Crystal, Space group, Case, Method, Closest Br-Al contact [Å], off-center displacement of Br from the vacancy at the nearest ideal Pt site [Å]
cubic PtAl2 (platinum dialuminide), Fm-3m, "Br at a vacancy trap on the Pt sublattice, nearest neighbors of Br: 8 Al", r2SCAN meta-GGA, 2.91, 0.00